Calculated properties

α-Al2O3 [R-3c], V on Al's site, charge -1, 3 unpaired electrons, no free-carrier scattering, 1e20 defects/cm³, averaged over directions / PBEsol (partly with r2SCAN force constants) + T-matrix and Boltzmann transport (remark: the same calculation in r2SCAN missed its lab check on dopants that give free carriers; the defect's scattering is probably a little low; leaves out scattering by the defect's spin or reorientation) / phonon thermal conductivity at room temperature with defect-induced force-constant changes but no mass difference 33.6 W m-1 K-1
cubic boron nitride, Zr-on-B substitution (Zr_B), charge state +1, free-carrier scattering neglected, defect concentration 1 × 10²⁰ cm⁻³ / r2SCAN + T-matrix and Boltzmann transport (remark: this method missed its lab check on dopants that give free carriers; the defect's scattering is probably a little low) / phonon thermal conductivity at room temperature with defect-induced force-constant changes but no mass difference 297 W m-1 K-1